Simulation summary

- F-terminated m-ZrO2(-111) (18.0 F nm⁻²), reaction Zr(OH)3* + F* + H2O(g) → Zr(OH)4* + HF(g) at a top Zr atom (originally bonded to 6 F; already out on the surface, 6.4 Å from its lattice site), reconstructed surface, 1.33 nm² cell: HSE06-D3(BJ)//r²SCAN+rVV10 (remark: not checked against measurements; a state may be metastable; includes a rearrangement of the surface; the surface has many rebuilt forms, and lower ones may exist; the surface is metastable, as it has a lower form) ligand-uptake reaction energy 0.19 eV
- HfF4(100) with a single extra HfF4 formula unit, reaction Hf(C2H5)3* + F* + C2H6(g) → Hf(C2H5)4* + HF(g) at the added Hf atom (originally bonded to 6 F), simulation cell with a 1.52 nm² cross-section parallel to the surface: rev-vdW-DF2//r²SCAN+rVV10 (remark: not checked against measurements) ligand-uptake reaction energy 3.04 eV
- (11-20) facet of α-AlF3, reaction Al* + F* + C2H6(g) → Al(C2H5)* + HF(g) at a top Al atom (originally bonded to 5 F), simulation cell with a 1.39 nm² cross-section parallel to the surface: rev-vdW-DF2//r²SCAN+rVV10 (remark: not checked against measurements) ligand-uptake reaction energy 1.77 eV
- amorphous ZrF4, reaction Zr(OCH3)3* + F* + Si(CH3)3(OCH3)(g) → Zr(OCH3)4* + SiF(CH3)3(g) at a top Zr atom (originally bonded to 6 F), simulation cell with a 1.39 nm² cross-section parallel to the surface: r²SCAN+rVV10 (remark: not checked against measurements; a state may be metastable; one site of one small amorphous model) ligand-uptake reaction energy 0.15 eV